Task: estimate the DFT-r2SCAN result for Ta₂CoB₂ (tantalum cobalt boride) (Immm).
Answer: largest local moment 0.66 μ_B, μ_0M_s 0.00 T, absolute DOS spin polarization at EF 0.00 % and E(lowest non-FM order) − E(FM) -12 meV per magnetic atom

Task: estimate the DFT-r2SCAN result for CaPtSi (calcium platinum silicide) (Pnma).
Answer: atomic volume 19 Å³/atom